*CHCCCHCHO → *CHCCCHCO + *H over Ir(100) by harmonic transition-state theory on rev-vdW-DF2 (remark: this method missed its lab check on barriers) => log10 of the rate constant of the forward reaction in s⁻¹ at 200 °C 7.8, log10 of the rate constant of the forward reaction in s⁻¹ at 300 °C 8.9, log10 of the rate constant of the forward reaction in s⁻¹ at 400 °C 9.6, log10 of the site-normalized backward rate constant in s⁻¹ at unit coverages, 300 °C 4.1
*CH$_3$CH$_2$I → *CH$_3$CHI + *H on Rh(111) predosed with chlorine to 6.0 atoms nm⁻², cell cross-section 1.01 nm^2 by harmonic transition-state theory on rev-vdW-DF2 (remark: this method missed its lab check on clean surfaces' barriers) => log10 of the rate constant of the forward reaction in s⁻¹ at 200 °C 3.4, log10 of the rate constant of the forward reaction in s⁻¹ at 300 °C 4.9, log10 of the rate constant of the forward reaction in s⁻¹ at 400 °C 6.0, log10 of the site-normalized backward rate constant in s⁻¹ at unit coverages, 300 °C 7.7
bond-breaking step CH$_3$OH* → CH$_2$OH* + hydrogen adatom on ruthenium (0001) with a preadsorbed CH$_2$CHCH$_2$ density of 2.9 nm⁻², cell cross-section 1.02 nm^2 by harmonic transition-state theory on optB88-vdW//rev-vdW-DF2 (remark: the same calculation in rev-vdW-DF2 missed its lab check on clean surfaces' barriers) => log10 of the rate constant of the forward reaction in s⁻¹ at 200 °C 2.1, log10 of the rate constant of the forward reaction in s⁻¹ at 300 °C 3.7, log10 of the rate constant of the forward reaction in s⁻¹ at 400 °C 4.7, log10 of the site-normalized backward rate constant in s⁻¹ at unit coverages, 300 °C 4.6
reaction MoO2(acac)2* → MoO(acac)2* + O* on Mo(110) precovered with 4.6 O per nm², 1.75 nm² cell, acac: acetylacetonate by harmonic transition-state theory on r2SCAN+rVV10//rev-vdW-DF2 (remark: the same calculation in rev-vdW-DF2 missed its lab check on clean surfaces' barriers; the barrier may be too high, as the path starts above the reactants' lowest state; the saddle has no imaginary mode on a rigid slab; may be too fast, as any rise to the separated fragments isn't counted) => log10 of the rate constant of the forward reaction in s⁻¹ at 200 °C 6.9, log10 of the rate constant of the forward reaction in s⁻¹ at 300 °C 8.0, log10 of the rate constant of the forward reaction in s⁻¹ at 400 °C 8.8, log10 of the reactive sticking probability at 300 °C, assuming no blocking by the layer 0.0